First-principles data

HSE06 on r²SCAN geometries gives an O atom (bonded to 2 In and 1 Ga; to 2 In, 1 Ga and 1 Zn without the defect; 3.74 Å from the defect) at interstitial H (charge +1; as a hydroxyl; nearest metals Ga at 2.3 Å, Ga at 2.4 Å, Ga at 2.6 Å, Zn at 2.7 Å and In at 2.7 Å) in amorphous indium gallium zinc oxide with an atomic ratio of In:Ga:Zn = 2:2:1 (remark: such values missed their lab check; a learned potential made the glass; the sign means little, as η is near 1) a nuclear quadrupole coupling constant C_Q of ¹⁷O of -4.54 MHz.
r2SCAN gives an O atom (bonded to 2 In and 1 Ga; 3.27 Å from the defect) at an O vacancy holding two H (charge 0; as two H on metals; the missing O was bonded to 4 In; nearest metals In at 2.1 Å, In at 2.2 Å, In at 2.6 Å, In at 2.6 Å and In at 3.3 Å) in amorphous indium gallium zinc oxide with an atomic ratio of In:Ga:Zn = 4:2:3 (remark: such values missed their lab check; a learned potential made the glass) a nuclear quadrupole coupling constant C_Q of ¹⁷O of 4.12 MHz and an asymmetry parameter of the nuclear quadrupole interaction of 0.41.
HSE06 on r²SCAN geometries gives an O atom (bonded to 1 In and 3 Zn; 3.86 Å from the defect) at an O vacancy holding one H (charge -1; as H on metal; the missing O was bonded to 1 Ga and 2 Zn; nearest metals Ga at 1.7 Å, Zn at 1.9 Å, Zn at 2.1 Å, Ga at 3.2 Å and Ga at 3.6 Å) in amorphous InGaZnO4 (remark: such values missed their lab check; a learned potential made the glass; it may ionize in a larger cell; metals trap two of the electrons, and in HSE06 such forms are almost never as stable as charge +1) a nuclear quadrupole coupling constant C_Q of ¹⁷O of -2.61 MHz.
HSE06 on r²SCAN geometries gives an O atom (bonded to 4 In; 2.67 Å from the defect) at an O vacancy holding two H (charge +2; as one H on metal and a hydroxyl; the missing O was bonded to 3 In; nearest metals In at 2.0 Å, In at 2.3 Å, In at 2.6 Å, In at 2.9 Å and In at 3.3 Å) in amorphous indium gallium zinc oxide with an atomic ratio of In:Ga:Zn = 5:1:6 (remark: such values missed their lab check; a learned potential made the glass) a nuclear quadrupole coupling constant C_Q of ¹⁷O of 2.82 MHz.
LAK on r²SCAN geometries predicts that an O atom (bonded to 2 In and 1 Zn; to 3 In and 1 Zn without the defect; 3.07 Å from the defect) at an O vacancy holding two H (charge 0; as two H on metals; the missing O was bonded to 4 In; nearest metals In at 1.9 Å, In at 2.4 Å, In at 2.6 Å, In at 3.5 Å and In at 3.6 Å) in amorphous indium gallium zinc oxide with an atomic ratio of In:Ga:Zn = 2:1:1 (remark: such values missed their lab check; a learned potential made the glass; includes a lasting rearrangement of the glass; the sign means little, as η is near 1) has a nuclear quadrupole coupling constant C_Q of ¹⁷O of -2.63 MHz.
HSE06 on r²SCAN geometries gives an O atom (bonded to 2 Ga and 1 Zn at 1.85 to 1.94 Å) in amorphous indium gallium zinc oxide with an atomic ratio of In:Ga:Zn = 1:1:4 (no defects, quench #3) (remark: such values missed their lab check; a learned potential made the glass) a nuclear quadrupole coupling constant C_Q of ¹⁷O of 5.72 MHz.
r2SCAN gives an O atom (bonded to 2 In and 1 Ga; 2.68 Å from the defect) at interstitial H (charge -1; as H on metal; nearest metals Ga at 1.5 Å, In at 3.0 Å, In at 3.0 Å, Ga at 3.1 Å and Ga at 3.2 Å) in amorphous In-Ga oxide (In:Ga = 1:2) (remark: such values missed their lab check; a learned potential made the glass; usually not the lowest form at this charge) a nuclear quadrupole coupling constant C_Q of ¹⁷O of 5.55 MHz and an asymmetry parameter of the nuclear quadrupole interaction of 0.21.
r2SCAN predicts that an O atom (bonded to 4 Ga at 1.95 to 2.08 Å) in amorphous indium gallium zinc oxide with an atomic ratio of In:Ga:Zn = 1:4:1 (no defects, quench #2) (remark: such values missed their lab check; a learned potential made the glass) has a nuclear quadrupole coupling constant C_Q of ¹⁷O of 2.43 MHz and an asymmetry parameter of the nuclear quadrupole interaction of 0.84.
HSE06 on r²SCAN geometries gives an O atom (bonded to 4 In at 2.11 to 2.47 Å) in a-InGaO (In:Ga = 1:1) (no defects, quench #1) (remark: such values missed their lab check; a learned potential made the glass) a nuclear quadrupole coupling constant C_Q of ¹⁷O of -1.35 MHz.
LAK on r²SCAN geometries predicts that an O atom (bonded to 4 Zn; 2.85 Å from the defect) at an O vacancy holding two H (charge 0; as two H on metals; the missing O was bonded to 2 Ga and 1 Zn; nearest metals Ga at 1.7 Å, Zn at 1.9 Å, Ga at 2.9 Å, Zn at 3.4 Å and Zn at 3.6 Å) in a-GaZnO (Ga:Zn = 1:5) (remark: such values missed their lab check; a learned potential made the glass; includes a lasting rearrangement of the glass) has a nuclear quadrupole coupling constant C_Q of ¹⁷O of 1.72 MHz.
LAK on r²SCAN geometries predicts that an O atom (bonded to 1 In, 1 Ga and 1 Zn at 1.83 to 2.18 Å) in amorphous In-Ga-Zn oxide (In:Ga:Zn = 1:3:6) (defect-free, quenched sample 3) (remark: such values missed their lab check; a learned potential made the glass) has a nuclear quadrupole coupling constant C_Q of ¹⁷O of 4.90 MHz.
HSE06 on r²SCAN geometries predicts that an O atom (bonded to 2 In, 1 Ga and 1 Zn; 2.80 Å from the defect) at an O vacancy (charge 0; the missing O was bonded to 2 In and 1 Zn; nearest metals In at 1.4 Å, In at 2.1 Å, Zn at 2.2 Å, In at 3.2 Å and Zn at 3.3 Å) in amorphous indium gallium zinc oxide with an atomic ratio of In:Ga:Zn = 5:1:3 (remark: such values missed their lab check; a learned potential made the glass) has a nuclear quadrupole coupling constant C_Q of ¹⁷O of -1.84 MHz.